HSE06 hybrid DFT predicts that Sr₂HoReO₆ (Fm3̄m) (remark: 4f levels left out) has a computed electronic band gap of 0.15 eV.

r2SCAN meta-GGA gives Zr₈Rh₃Cu (P4/mmm) an ε2 at 0.5 eV excluding the intraband (Drude) term of 90, an ε2 at 0.75 eV excluding the intraband (Drude) term of 59, an ε2 at 1 eV excluding the intraband (Drude) term of 41, an ε2 at 1.25 eV excluding the intraband (Drude) term of 30, an ε2 at 1.5 eV excluding the intraband (Drude) term of 27 and an ε2 at 2 eV excluding the intraband (Drude) term of 27.

r2SCAN meta-GGA gives Rb3TeF8 (I-42m) an electron effective mass for density of states calculations of 4.4 mₑ, an effective density of states in the conduction band at 300 K of 2.3e+20 per cm³, an energy of the next same-spin conduction band above the lowest conduction band of 4.57 eV, a mh* of 11 mₑ, a DOS effective mass m*_DOS (holes) of 13 mₑ and a Nv at 300 K of 1.2e+21 per cm³.

r2SCAN meta-GGA predicts that La3Co2Ni7 (R-3m) has a maximum sphere-projected spin moment of 1.72 μ_B.

r²SCAN+rVV10 predicts that Ag₂Br₁₃ (P1̄) has a per-atom electron population of the occupied Ag(4d) states of 9.6, an occupied Ag 4d band center relative to the Fermi level of -3.52 eV, a per-atom electron population of the occupied Br(4p) states of 5.1 and an occupied Br 4p band center relative to the Fermi level of -2.15 eV.

r²SCAN+U+rVV10 shifted to the HSE06 gap gives Fe(AsF₃)₂(AsF₆)₂ (P2₁/c) an optical absorption edge at 1 μm⁻¹ (direct transitions only) of 6.24 eV, a computed energy difference ΔE (absorption onset minus band gap) of 2.15 eV, an optical absorption edge at 10 μm⁻¹ (direct transitions only) of 6.71 eV, an α_direct at λ = 589 nm of 0.00 per μm and an ideal solar cell efficiency η (thickness L = 0.5 μm, direct absorption) of 0.0 %.

r2SCAN meta-GGA gives YScRhZn (F4̄3m) a K0 of 98 GPa.

r²SCAN+U shifted to the HSE06 gap predicts that Sr₄Fe₃IrO₁₂ (P4/m) has a no(589 nm) of 3.08 and a n (E ∥ c, λ = 589 nm) of 2.63.

r2SCAN meta-GGA predicts that Ba₅Ga₅Si (P6̄m2) has an ωp of 2.43 eV, a vF,rms of 4.08 ×10⁵ m/s, a ρ0 × λ of 37.5 ×10⁻¹⁶ Ω m², an ωp,min of 2.19 eV, a largest principal value of ωp of 2.55 eV and a ρ × λ (best axis) of 36.1 ×10⁻¹⁶ Ω m².

r2SCAN meta-GGA predicts that Hf2ZrIr2In3 (Amm2) has an ε2 at 0.5 eV excluding the intraband (Drude) term of 37, an ε2 at 0.75 eV excluding the intraband (Drude) term of 42, an ε2 at 1 eV excluding the intraband (Drude) term of 51, an ε2 at 1.25 eV excluding the intraband (Drude) term of 40, an ε2 at 1.5 eV excluding the intraband (Drude) term of 29 and an ε2 at 2 eV excluding the intraband (Drude) term of 26.

HSE06 hybrid DFT gives MgVF5 (P21/c) a computed electronic band gap of 3.67 eV.

r²SCAN shifted to the HSE06 gap gives BaInOsO₆ (P312) a refractive index extrapolated to infinite wavelength of 2.41, an ε∞ of 5.83, a refractive index n (λ = 589 nm) of 2.14, a long-wavelength birefringence of 0.275, a double refraction for 589 nm light of 0.552 and an optical absorption edge at 1 μm⁻¹ (direct transitions only) of 1.49 eV.

r2SCAN meta-GGA gives KScHBP2O9 (P-1) an elastic constant C11 of 118 GPa, an elastic constant C12 of 33.7 GPa, an elastic constant C13 of 37.4 GPa, an elastic constant C22 of 79.8 GPa, an elastic constant C23 of 56.8 GPa and an elastic constant C33 of 102 GPa.

r²SCAN shifted to the HSE06 gap gives NaBaYWO₆ (F4̄3m) an optical absorption edge at 10 μm⁻¹ (direct transitions only) of 4.62 eV, an α_direct at λ = 589 nm of 0.00 per μm and an ideal solar cell efficiency η (thickness L = 0.5 μm, direct absorption) of 0.0 %.

r2SCAN meta-GGA gives CaIrPt (Imma) an ωp of 4.22 eV, a vF,rms of 5.04 ×10⁵ m/s, a ρ0 × λ of 15.5 ×10⁻¹⁶ Ω m², an ωp,min of 3.80 eV, a largest principal value of ωp of 4.84 eV and a ρ × λ (best axis) of 12.0 ×10⁻¹⁶ Ω m².

r2SCAN meta-GGA gives Ba₃Ga₄ (Immm) a bulk modulus −V(∂P/∂V) of 26.1 GPa.